Calculated properties

| formula | system | functional | remark | adsorption energy per NH3 relative to the bare film (negative if favorable) [eV] |
|---|---|---|---|---|
| slab model of the tetragonal HfO2 (110) surface (P42/nmc, free-standing, 6 cation layers) | indices for (a, b, c) = (3.6, 3.6, 5.2) Å, 2 NH3(ads) per 26 Å² on each side | LDA on r2SCAN+rVV10 geometries | not checked against measurements; it may have no barrier to the lower form; the bare film was held to its symmetry; only metastable | -1.421 |